Computed values

Compound  Space group  Case  Functional  Remark  Result
Ac1 Al1 Li2 S4  I-42m  -  r²SCAN  -  crystal density 3.91 g/cm³; E_hull (compound itself excluded from the hull) 1 meV atom⁻¹; E_coh 4.58 eV/atom
Nb7 O21 Sr6  R-3  (10-11) slab  r²SCAN+rVV10  -  γ_surf 1.60 J m-2
Br1 Cr1 Ga1 O4 V1  C2/m  -  r²SCAN+U  -  formation energy per atom -2.08 eV/atom
FeVO4-IV  -  -  r²SCAN+U  -  net magnetization 0.00 μB per atom
Cu2 O4 Sc1  C2/c  -  Boltzmann equation in r²SCAN+U  -  r2SCAN+U coherence fraction κC/(κP + κC) at 300 K 3 %; mode-averaged phonon linewidth normalized by frequency at 300 K in r2SCAN with a Hubbard U correction 1.1 %
Co1 Mn2 O6 Rb1  P-31m  -  r²SCAN+U  the magnetic order is undecided  net magnetization 0.60 μB per atom
Ta6CoSb  Pm-3  -  r²SCAN  -  bulk modulus 201 GPa
Cs2 Sn1 Te4 Zn1  C2/c  -  HSE  -  calculated direct band gap 1.33 eV; calculated fundamental gap including spin–orbit effects 1.17 eV
Al3 Ga3 Os5 Ru4 Si9  P-1  -  r²SCAN  -  crystal density 9.30 g/cm³; E_hull (compound itself excluded from the hull) 15 meV atom⁻¹; E_coh 5.83 eV/atom
YRu3B2  P6/mmm  -  r²SCAN, Reuss's bound at 300 K  -  r2SCAN Reuss-averaged bulk modulus at 300 K 225.9 GPa
Ca4 N5 Sc3  P-3m1  -  r²SCAN  -  atomic volume 16.6 A^3/atom
O6 Tm3 Y1  Ibca  -  HSE  -  formation energy per atom -3.78 eV/atom
PdCdAs  I4/mmm  (001) surface  r²SCAN  -  WF 4.01 eV
Mo1 O6 W1  P-1  -  r²SCAN  -  formation energy per atom -2.19 eV/atom
C1 Co1 Y1  P4/mmm  (100) slab  r²SCAN  -  γ_surf 1.29 J m-2
NbNOF6  I213  -  BSE on r²SCAN  -  linear dichroism at the O 1s absorption edge 0.00 Mb; BSE core-exciton binding energy of the first O K-edge peak 7.9 eV
Mg4 N12 P6 Te1  P6_3mc  (11-20) slab  r²SCAN  -  E_vac − E_VBM 5.19 eV
LaFe4P12  Im-3  -  r²SCAN  -  formation energy per atom -0.56 eV/atom
Bi2 Cu3 La3 Sb2  I2_13  temperature: 300, bands: hse06, carriers: holes, doping: 19  AMSET without the carriers' screening of phonons (r²SCAN's bands fitted to HSE06's, with spin-orbit coupling)  -  AMSET thermopower at 300 K for 10¹⁹ cm⁻³ hole doping 259 μV K⁻¹; AMSET power factor S²σ at optimal hole doping at 300 K 48.4 μW/(cm K²); maximum p-type power factor along the best axis at 300 K from AMSET 48.4 μW/(cm K²); best-to-worst-axis S²σ ratio at 300 K from AMSET, at the hole concentration that maximises the best-axis S²σ 1.0; peak p-type ZT at 300 K with an assumed lattice thermal conductivity 0.70
Ag3 Au1 Ga2 In2 Te8  P-4  -  r²SCAN+rVV10  -  largest principal value of the r2SCAN BTE lattice thermal conductivity tensor at 300 K 0.59 W/(m K)
Ba6 O16 Pb10 S10 Zr5  I4/mmm  -  r²SCAN  -  net magnetization 0.00 μB per atom
Be4 S3 Se1  P-43m  -  r²SCAN+rVV10  -  formation energy per atom -1.15 eV/atom
Br5 Ca4 Sb1  I4_1/amd  -  DD-r²SCANH with spin-orbit coupling  -  calculated VBM–CBM gap 3.48 eV
B2 Co1 Sc1  Pnma  -  r²SCAN  -  crystal density 5.20 g/cm³; E_hull (compound itself excluded from the hull) 28 meV atom⁻¹; E_coh 5.95 eV/atom; electronic density of states at the Fermi level N(EF) 0.21 per eV per atom
O4 Sn1 Ti1  Cmmm  -  r²SCAN with the gap of HSE06, with independent particles  -  film extinction coefficient at 248 nm 0.51; film refractive index at 248 nm 3.22
Ag2 Ge1 Mg1 Se4  I-42m  -  HSE  -  atomic volume 26.1 A^3/atom
Ni2 Pd1 Sn4  R-3m  pair: Ni Pd  a learned potential  -  minimum ΔE_swap for one atom pair (MLIP energies and geometries, no DFT relaxation) 0.25 eV; MLIP energy of the most stable alternative ordering relative to the crystal (smallest cells, or any cell if clearly below the crystal, relaxed with the MLIP but not DFT) 18 meV atom⁻¹
Th4CSe3  R-3m  -  GGA-PBEsol  -  logarithmic average phonon frequency ω_log 11.4 meV; λL (clean limit) 55 nm; clean-limit coherence length 2485 nm; λep⟨(ħω)²⟩ 124 meV²
Na3AgAu2Se3  C2/m  -  DD-r²SCANH with spin-orbit coupling  -  calculated VBM–CBM gap 3.34 eV
r-BN  R3m  temperature: 300, carriers: holes, doping: 19  r²SCAN  -  effective polar-mode energy Epo 138 meV; P-wave modulus M as provided to AMSET 255 GPa
Bi1 Mg1 Rh1  I4/mmm  -  r²SCAN+rVV10  -  atomic volume 20.4 A^3/atom
SrIr2Ge2  I4/mmm  -  r²SCAN+rVV10  -  blueshift of the highest-frequency Raman-active mode under 1% linear compression 13.0 cm⁻¹